(101)-oriented α-cristobalite SiO₂ with a single-silanol surface concentration of 4.9 × 10¹⁴ cm⁻², surface O atom (bonded to Si, and to Mo of the adsorbate; 0.3 Å below the adsorbate-free surface's top heavy atom) beside the adsorbed product of the step O-MoCl4* + BEt3 → O-MoEtCl3* + BEt2Cl (earlier: MoCl5 binds at O-H and loses Cl as HCl), 0.61 nm⁻² coverage
functional: r2SCAN ΔSCF on r2SCAN+rVV10 geometries
remark: its lab check passed, but had no case like this; the product may have lower forms
O 1s core ionization energy (relative to the vacuum level of the surface with no adsorbate, calibrated using one experimental peak): 538.12 eV
oxygen 1s core-electron binding energy shift (ΔCEBE) from the same level in the substrate: 0.15 eV
initial-state part of BE(O 1s) − BE(substrate O 1s): 1.37 eV
final-state relaxation term in BE(O 1s) − BE(substrate O 1s): -1.22 eV

bare monoclinic HfO2(-111), O atom (bonded to C, and to Hf of the surface) of intact adsorbed acetic acid, coverage 0.76 per nm²
functional: r2SCAN ΔSCF on r2SCAN+rVV10 geometries
remark: its lab check passed, but had no case like this; at best metastable, as a reacted form is lower
O 1s core ionization energy (relative to the vacuum level of the surface with no adsorbate, calibrated using one experimental peak): 536.27 eV
oxygen 1s core-electron binding energy shift (ΔCEBE) from the same level in the substrate: 0.78 eV
initial-state part of BE(O 1s) − BE(substrate O 1s): -0.21 eV
final-state relaxation term in BE(O 1s) − BE(substrate O 1s): 0.99 eV